Crystal	Symmetry	System	Theory	Remark	Result
SrMgAu5	I-4m2	(100) surface, 7.1 Å film	GGA-PBEsol	-	theoretical band gap 0.00 eV
rhombohedral CdHg<sub>2</sub>Zn<sub>2</sub>Te<sub>5</sub>	R3m	-	SevenNet-0 (machine-learned potential)	-	lowest optical phonon at the zone centre (negative if imaginary) 17.68 cm⁻¹
InAl4P5	I-4	-	PET-OMat-S (machine-learned potential)	-	lowest optical phonon at the zone centre (negative if imaginary) 108.0 cm⁻¹
monoclinic ZrTiSiGe	Pm	(010) facet, film thickness 5.5 Å	GGA-PBEsol	doubtful	density of states within about 0.2 eV of the Fermi level 0.458 states/eV per atom
LaBi<sub>3</sub>	-	(100) film, ~9 Å thick ({110} of the parent tetragonal lattice), outermost Bi replaced by Pb	r²SCAN	doubtful	density of states within about 0.2 eV of the Fermi level 0.599 states/eV per atom
tetragonal Nb<sub>5</sub>Ru	P4/mmm	(110) facet, film thickness 4.5 Å	GGA-PBEsol	-	theoretical band gap 0.00 eV
Hf2TiCrN4	I-4m2	-	SevenNet-0 (machine-learned potential)	-	volume 10.6 Å³ per atom
tetragonal MgSc<sub>3</sub>Ir<sub>2</sub>	P4/mmm	Ca<sub>Mg</sub>, 1-in-4 replacement	r²SCAN	-	lattice constant a 3.143 Å; mean distance from the doped site to its 12 nearest neighbours 3.417 Å; change in volume per atom 3.547 %